Calculated properties

A Zn atom (bonded to 4 O; 3.73 Å from the defect) at interstitial H (charge -1; as a hydroxyl; nearest metals Zn at 2.4 Å, Zn at 2.4 Å, Zn at 2.5 Å, In at 2.7 Å and Ga at 2.8 Å) in amorphous InGaZnO4 was studied in DFT-r2SCAN (remark: not checked against measurements; a learned potential made the glass; metals trap two of the electrons, and in HSE06 such forms are almost never as stable as charge +1; includes a lasting rearrangement of the glass; without the cell's charged background, about 0.2 eV higher per unit of positive charge; with the core hole its sign may differ), where its initial-state chemical shift of the Zn 1s binding energy from its mean in the defect-free film equals 0.13 eV and its Zn 1s binding energy shift in the initial-state approximation, relative to the same atom without the defect equals -0.02 eV.